At the Eliashberg theory (on r2SCAN's linear response, with PBEsol's spin-orbit correction) level, GeSiTe3 (P-31m) shows a Sommerfeld coefficient γ (r2SCAN, SOC-corrected where applicable) of 12.30 mJ/(mol K²), a Tc (anisotropic Eliashberg, r2SCAN, any SOC correction included) of 2.2 K, an electron-phonon coupling constant of 0.64, an isotropic Migdal–Eliashberg critical temperature of 2.0 K, a r2SCAN London penetration depth λL in the clean limit, including any SOC correction of 109 nm and a r2SCAN superconducting coherence length in the clean limit, including any spin-orbit correction of 131 nm.
At the phonons alone in r2SCAN, at 300 K level, Mg3Ti4N7 (C2/m) (spin-orbit: if heavy) shows a phonon-limited electrical resistivity at 300 K of 52.39 μΩ cm and a r2SCAN electron mean free path at 300 K, including any spin-orbit correction of 5.2 nm.